{"compound": "Pd₂Ni₅(1 0 0) slab", "space_group": "#12", "system": "t_film = 8.0 Å", "method": "DFT (PBEsol)", "surface energy [J/m^2]": 2.5}
{"compound": "zinc-blende ZnSe(1 1 0) slab", "space_group": "#216", "system": "t_film = 13.9 Å", "method": "rev-vdW-DF2", "remark": "doubtful: it includes the strain energy of another functional's geometry", "surface energy [J/m^2]": 0.5, "experiment": "surface energy 0.6 J/m² ((110) face, fracture energy, fracture experiments)"}